formula & symmetry & case & theory & remark & result \\
\hline
the reaction CoCp2(g) + 2 SiH3N(CH3)2(g) → CoSi2(s) + 2 CH3NCH2(g) + 5 C2H2(g) + 4 H2(g) & - & - & r²SCAN+rVV10//rev-vdW-DF2 & this method missed its lab check, putting depositions too far uphill & E$_{elec}$(products) − E$_{elec}$(reactants) 12.40 eV; Gibbs reaction energy at 200 °C, all gases at 1 bar each 6.06 eV; Gibbs reaction energy at 300 °C, all gases at 1 bar each 4.92 eV; Gibbs reaction energy at 400 °C, all gases at 1 bar each 3.77 eV \\
an O vacancy near the interface of amorphous HfO2 on amorphous SiO2 & - & 0.8 Å into the amorphous SiO2 from interface 1 & HISS & one site in one model; a nearby site is lower; a lower state of another sort isn't counted; includes a wider rearrangement of the stack; an unsure charge correction; the same calculation in HSE06 missed its lab check & ε(0/-2) − E$_{VBM}$, a-HfO$_{2}$ 6.14 eV \\
4H-SiC & - & Si-site vanadium neighboring interstitial F, 4H polytype, charge -1, spin 1/2, on the hexagonal site of Si, about Cs symmetry, nucleus: Si with 1 F at 1.88 Å and 4 C at 1.91 to 1.94 Å, 3.08 Å from the atom with the most spin, mean of 2 alike & r²SCAN on HSE06 geometries & - & local spin population from Voronoi analysis 0.011 electrons \\
TaCl$_{5}$ on fluorinated monoclinic ZrO$_{2}$($\bar{1}$11) with 18.0 F/nm² & - & molecular adsorption, coverage 0.75 nm⁻² & r²SCAN+rVV10 & not checked against measurements; the surface is metastable, as it has a lower form; a bond of the surface opens & E$_{slab}$+ads − E$_{slab}$ − E$_{ads}$,free -1.01 eV \\
Ga-vacancy defect near the interface of a pseudomorphically strained Al$_{0.5}$Ga$_{0.5}$N epilayer on GaN(0001) & - & 3.5 Å deep in Al$_{0.5}$Ga$_{0.5}$N, from interface 2 (N-polar (000$\bar{1}$) GaN against Al$_{0.5}$Ga$_{0.5}$N), 4-fold N coordinated & HSE06 hybrid DFT & one site in one model; this method missed its lab check & Fermi contact coupling of 14N at the atom carrying the most spin, charge state -2 32.0 MHz \\
hydroxylated wurtzite ZnO(0001) (5.6 bridging OH/nm²) & - & surface O atom (bonded to Zn, and to Si of the adsorbate; accepting an H bond from O; 0.7 Å above the adsorbate-free surface's top heavy atom) beside reacted Si2Cl6 (split into Cl5Si2 (on O) and Cl (on Zn)), surface coverage 0.92 nm⁻² & r²SCAN+rVV10 & the slab has an unscreened polarization field; other products may be lower & r(O-Zn) 1.98 Å; r(O_surf–Si_ads) 1.57 Å; acceptor···H separation in the H bond accepted from O–H 1.77 Å \\
amorphous indium gallium zinc oxide with an atomic ratio of In:Ga:Zn = 3:1:1 & - & hydroxyl's O at interstitial H (charge -1; with two electrons trapped on metals) & r²SCAN ΔSCF & a learned potential made the glass; most sites may ionize in a larger cell; some sites aren't minima in HSE06; most sites include a lasting rearrangement of the glass; most sites are probably less stable than at charge +1 & 1σ spread of the O 1s core-level binding-energy shift over 33 sites 0.50 eV \\
Mo atom dissolved interstitially in amorphous La$_{2}$Si$_{2}$O$_{7}$ & - & charge +1, Fermi level at the gap centre, ⟨lowest-energy site⟩ averaged over the simulation cells & HSE06 on r²SCAN geometries & not checked against measurements; a learned potential made the glass & E$_{sol}$ vs. isolated Mo atom -2.58 eV \\
bare W(110) & - & C atom (bonded to 3 C and Ru) of intact adsorbed (2,4-dimethylpentadienyl)(ethylcyclopentadienyl)ruthenium, coverage 0.88 per nm² & RPBE ΔSCF on r²SCAN+rVV10 geometries & its lab check passed, but had no case like this; partly dissociated, with a bond stretched by over 18%; a charge-transfer final state, so the main line may lie higher & C 1s core-level binding energy (CLBE, Fermi-level reference, aligned to one measured peak) 284.79 eV \\
Bi$_{3}$SbTe$_{6}$ & R$\bar{3}$m & interstitial Na (Na$_\text{i}$), ordered alloy, elemental reference states for all atomic chemical potentials & rev-vdW-DF2 with HSE06 band edges & a lower state may be missing; not checked against measurements & defect formation enthalpy with the Fermi energy at midgap -0.87 eV; lowest-formation-energy charge state at midgap 1 e \\
F-substituted GaN(0001) (1.9 N per nm² → 3 F each, F/Ga_top = 3/4) & - & 1.05 nm² surface cell & r²SCAN+rVV10 & the polar slab has an unscreened field & mean net atomic charge (Bader) before modification, surface Ga that gains 1 added F neighbours 1.75 e; Q$_{Bader}$ (mean, after modification) of surface Ga bonded to 1 added F 1.83 e; bond distance before modification, averaged over the intact back bonds to the F and N neighbors of surface Ga that goes on to bind 1 added F 1.972 Å; mean back-bond length after the modification step for surface gallium bearing 1 added F (intact bonds to fluorine and nitrogen only) 2.043 Å \\
amorphous Ga-Zn oxide (Ga:Zn = 5:1) & - & O atom (bonded to 2 Ga and 1 Zn; 1.61 Å from the defect) at an O vacancy (charge +2; the missing O was bonded to 3 Ga; nearest metals Ga at 1.5 Å, Ga at 2.0 Å, Ga at 2.8 Å, Ga at 3.0 Å and Ga at 3.4 Å) & LAK on r²SCAN geometries & such values missed their lab check; a learned potential made the glass & nuclear quadrupole coupling constant C_Q of ¹⁷O 5.82 MHz \\
wurtzite AlN & P63mc & B on Al's site next to Mg on Al's site, charge 0, spin 1/2, about Cs symmetry & r²SCAN on HSE06 geometries & - & integrated spin density summed over all Al sites 0.01 electrons; integrated spin density summed over all B sites 0.00 electrons; integrated spin density summed over all Mg sites 0.00 electrons; integrated spin density summed over all N sites 1.00 electrons \\
a regular Si-Si bond with added 2 H near the interface of Si4O5N2 on Si(001) & - & 0.1 Å into the amorphous Si4O5N2 from interface 2 & r2SCAN meta-GGA & one site in one model; shallow levels aren't counted & equilibrium charge state for any Fermi level position in the Si gap 0.00 e \\
Ti$_{3}$AlC(001)/m-HfO$_{2}$(001)/Ti$_{3}$AlC(001) MIM structure & - & Cl on O's site (2.2 Å into the monoclinic HfO2(001) from the electrode's outer plane; nearest its centre are Cl at 0.0 Å, Ti at 2.4 Å and Hf at 2.4 Å) in a stack & PBEsol on r²SCAN geometries & atoms' shifts narrowly missed their lab check; one small model of the interface; the stack's own moments are left out & change in initial-state Ti 2p binding energy caused by the defect at one atom 2.4 Å from its centre -0.42 eV; change in initial-state Hf 4f binding energy caused by the defect at one atom 2.4 Å from its centre 0.06 eV; change in initial-state Hf 4f binding energy caused by the defect at one atom 2.6 Å from its centre -0.29 eV; change in initial-state O 1s binding energy caused by the defect at one atom 2.7 Å from its centre -0.11 eV; defect-induced O 1s core-level binding energy shift (initial-state approximation, single atom at 2.9 Å from the defect centre, lower-valued of 2 groups there) -0.29 eV; defect-induced initial-state O 1s binding-energy shift for one atom 2.9 Å from the defect center (higher-valued of 2 site types at that distance) 0.15 eV \\
ordered Mg$_{0.5}$Zn$_{0.5}$O & Pmc2$_{1}$ & Mg-site Er (Er$_\text{Mg}$), ordered phase of the alloy & DD-RSH-CAM & a further charge may be stable; this method missed its lab check & most positive thermodynamically stable charge state 1 e; lower limit of the stable charge states 0.00 e \\